Computed values

* BaPt3Cu2 [P6/mmm], +2.4% uniaxial strain along [0001]: DFT (r2SCAN) mean transverse strain -0.655 %
* TaVB4 [Pmma, No. 51]: DFT (PBEsol) elastic Debye temperature 814.5 K